Ti<sub>6</sub>ZnGa<sub>2</sub> (C2/m, monoclinic) was studied in r²SCAN, where its net magnetic moment μ equals 0.0 μB per atom.
CaBiOsO<sub>6</sub> (P-31c, trigonal) was studied in r²SCAN, where its partial DOS of Ca 3d states at E<sub>F</sub> per eV and Ca atom equals 0.054, its partial DOS of Bi 6s states at E<sub>F</sub> per eV and Bi atom equals 0.008, its partial DOS of Bi 6p states at E<sub>F</sub> per eV and Bi atom equals 0.10, its partial DOS of Os 5d states at E<sub>F</sub> per eV and Os atom equals 1.59 and its partial DOS of O 2p states at E<sub>F</sub> per eV and O atom equals 0.25.
Within r²SCAN, Ba<sub>2</sub>RuOF<sub>6</sub> (Cc, monoclinic) is found to have a m<sub>e</sub>* (DOS) of 6.0 m_0, an effective conduction band density of states (300 K) of 3.7e+20 per cm³, an energy offset of the second conduction band from the first of 0.00 eV, a m<sub>h</sub> of 0.17 m_0, a valence-band density-of-states effective mass of 5.1 m_0 and a VB effective density of states at 300 K of 2.9e+20 per cm³.
Cs2RbOsO4 (C2) was studied in HSE, where its calculated direct band gap equals 1.76 eV.
Within r²SCAN+rVV10, Tl<sub>2</sub>Np<sub>2</sub>ZrSe<sub>6</sub> (C2/m, monoclinic) is found to have a m<sub>h</sub>* (∥ a) of 0.32 m_0 and a hole effective mass along [010] of 0.67 m_0.
Within r²SCAN+rVV10, TlGa<sub>3</sub>I<sub>4</sub> (Cmmm, orthorhombic) is found to have an effective mass of electrons of 0.31 m_0.
FrBrCl3 (P1) was studied in r²SCAN+rVV10, where its effective mass of electrons equals 0.64 m_0.
Within r²SCAN, Ca<sub>2</sub>Pd<sub>4</sub>GeAs<sub>3</sub> (P-4m2, tetragonal) is found to have a position of the reflectivity dip of 420 nm and a reflectance at the dip minimum of 25 %.
Within r²SCAN, Pd<sub>5</sub>Zn<sub>6</sub> (Immm, orthorhombic) is found to have an ω<sub>p</sub> of 5.57 eV, a r.m.s. Fermi speed of 7.41 ×10⁵ m/s, a ρλ of 13.1 ×10⁻¹⁶ Ω m², a minimum plasma frequency of 4.82 eV, a Drude plasma energy (maximum over directions) of 6.25 eV and a figure of merit ρλ along the optimal transport axis of 10.8 ×10⁻¹⁶ Ω m².
Sr<sub>2</sub>Pt<sub>4</sub>ZnSn<sub>3</sub> (P-4m2, tetragonal) was studied in r²SCAN, where its hyperbolic spectral bandwidth Δ(ħω) equals 0.00 eV and its mean imaginary dielectric constant ε₂ due to interband transitions at wavelengths of 800 to 2500 nm equals 37.
Y6Ge2TeSe3 (C2/m) was studied in r²SCAN+rVV10, where its average Bader charge of Y equals 1.73 e, its average Bader charge of Ge equals -2.15 e, its average Bader charge of Te equals -1.46 e and its average Bader charge of Se equals -1.54 e.
Sc<sub>5</sub>Ir<sub>4</sub>Pd (P4/mmm, tetragonal) was studied in r²SCAN, where its unscreened intraband plasma energy equals 4.23 eV, its unscreened plasma energy (minimum over polarisation directions) equals 3.02 eV, its lowest plasmon energy equals 11.52 eV, its −ε<sub>1</sub>/ε<sub>2</sub> at 633 nm equals 0.69, its solar absorptance of an opaque sample equals 38 % and its luminous transmittance of a 10 nm thick film equals 41 %.
RbSrScCl<sub>6</sub> (P-31c, trigonal) was studied in r²SCAN+rVV10, where its formation energy relative to the convex hull equals 51 meV/atom, its atomization energy per atom equals 4.24 eV atom⁻¹ and its density equals 2.48 g/cm3.
Within HSE, Cu<sub>2</sub>MgTe<sub>3</sub> (P2<sub>1</sub>/m, monoclinic) is found to have a calculated band gap with SOC of 0.00 eV.
Ni3Pt (C2/m) was studied in r²SCAN, where its volume per atom equals 12 Å^3/atom.
Y<sub>2</sub>MnRh<sub>3</sub> (R-3m, rhombohedral) was studied in r²SCAN, where its DOS(E<sub>F</sub>) equals 0.52 per eV per atom.
Nd2Mo2O7 (I41/a) was studied in r²SCAN+U shifted to the HSE06 gap, where its real part of the refractive index at 589 nm with the electric field perpendicular to c equals 2.34 and its c-axis refractive index at 589 nm equals 2.38.
Within r²SCAN, Sr2RuRhGe2 (P-4m2) is found to have an ε″ (interband, 3 eV) of 9.5 and an ε″ (interband, 5 eV) of 5.8.
Within r²SCAN, SrBe<sub>2</sub>As<sub>2</sub> (P-3m1, trigonal) is found to have a closest Be–As contact distance of 2.33 angstrom and a closest Sr–As contact distance of 3.08 angstrom.
Within r²SCAN shifted to the HSE06 gap, zinc chromate(VI) (ZnCrO<sub>4</sub>) (C2/m, monoclinic) is found to have a direct-transition absorption onset at α = 1 × 10⁴ cm⁻¹ of 3.72 eV, a calculated absorption threshold measured from the band-gap energy of 0.13 eV, a direct-transition absorption onset at α = 10 × 10⁴ cm⁻¹ of 3.89 eV, an absorption coefficient at 589 nm from direct transitions of 0.00 per μm and a maximum theoretical PV efficiency for a 0.5-micrometer-thick absorber (direct absorption only) of 0.6 %.
Within r²SCAN+rVV10, C<sub>18</sub>H<sub>15</sub>CrNO<sub>3</sub> (P-1, triclinic) is found to have a calculated direct band gap of 3.13 eV.
Within r²SCAN, Li<sub>2</sub>B<sub>3</sub>O<sub>4</sub>F<sub>3</sub> (P2<sub>1</sub>2<sub>1</sub>2<sub>1</sub>, orthorhombic) is found to have an occupation n_2p per B atom of 1.0, a band center ε_2p − E<sub>VBM</sub> of occupied B states of -4.84 eV, an occupation n_2p per O atom of 5.0, a band center ε_2p − E<sub>VBM</sub> of occupied O states of -2.51 eV, an occupation n_2p per F atom of 5.6 and a band center ε_2p − E<sub>VBM</sub> of occupied F states of -3.21 eV.
La6Sb3As2Te (C2/m) was studied in r²SCAN+rVV10, where its E<sub>f</sub> equals -1.7 eV atom⁻¹.
Within r²SCAN+U+rVV10, Cu<sub>5</sub>RuBr<sub>12</sub> (C2/m, monoclinic) is found to have a mean Cu Bader volume of 12.1 Å3, a mean Ru Bader volume of 14.5 Å3 and a mean Br Bader volume of 30.1 Å3.